[LDA on r2SCAN+rVV10 geometries] freestanding (101)-oriented nonpolar Pbcn ZrO2 thin film with a thickness of 3 cation layers, bare slab, Miller indices for a 5.0 × 5.6 × 5.2 Å cell (remark: not checked against measurements; the Pbcn crystal isn't quite a minimum; the film left that phase as it relaxed, and what it became depends on the search): slab energy in excess of the bulk crystal divided by the total area of both surfaces = 1.365 J/m², E_rel (reference: bulk monoclinic P21/c) = 1349.9 meV per cation, abs. face-to-face vacuum-level offset = 0.03 eV
[PBEsol on r2SCAN+rVV10 geometries] freestanding (011)-oriented Hf0.5Zr0.5O2 thin film 8 cation layers thick, cut from the ferroelectric orthorhombic Pca2_1 phase, P_s along c, interleaved Hf and Zr atomic layers, double-sided HF adsorption, 1 per side per 37 Å² cell (remark: not checked against measurements; includes the effect of the field from its faces' net charge; it may have no barrier to the lower form; only metastable): slab energy in excess of the bulk crystal and free HF at 0 K, divided by the total area of both surfaces = 0.639 J/m², E_form from bulk monoclinic P21/c and free molecular HF at 0 K = 242.0 meV per cation
[r2SCAN+rVV10] freestanding (111)-oriented HfO2 thin film 5 cation layers thick, cut from the ferroelectric orthorhombic Pca2_1 phase, polar c axis, coverage of 4 HF per 45 Å² on each face (remark: not checked against measurements; includes the effect of the field from its faces' net charge): slab energy in excess of the bulk crystal and free HF at 0 K, divided by the total area of both surfaces = -0.783 J/m², E_form from bulk monoclinic P21/c and free molecular HF at 0 K = -174.8 meV per cation, average adsorption energy E_ads per HF molecule, referenced to the clean slab (negative if favourable) = -1.785 eV